Task: estimate the ωB97M-V/SMD//B3LYP-D4 result for the aqueous W–O cleavage intermediate of WO2(OH)-OWO2OH (cluster model for WO3) with H3PO4 as the attacking reagent (3 further explicit waters, etchant at 1 mol/L, a path on which the metal first binds the new group; at this point: with the bond whole and a new group other than water on the metal).
Answer: WBI(W–O_leaving) 0.92, IAO-derived charge of the tungsten center 2.05 e and IAO charge on the leaving O -0.78 e